{"compound": "MgGeP2", "space_group": "I-42d", "system": "temperature: 600, bands: hse06, doping: 19", "method": "Boltzmann transport at a constant relaxation time (r2SCAN's bands fitted to HSE06's, with spin-orbit coupling)", "Seebeck coefficient with 10¹⁹ holes per cm³ at 600 K from the bands alone [μV/K]": 396, "conductivity mass with 10¹⁹ holes per cm³ at 600 K [mₑ]": 0.62, "complexity factor with 10¹⁹ holes per cm³ at 600 K": 2.3, "peak power factor with holes at 600 K for 10 fs [μW/(cm K²)]": 38.9, "peak power factor with holes at 600 K for 10 fs along the best axis [μW/(cm K²)]": 42.6, "ratio of the best axis's peak power factor with holes at 600 K to the worst axis's at that doping": 1.2}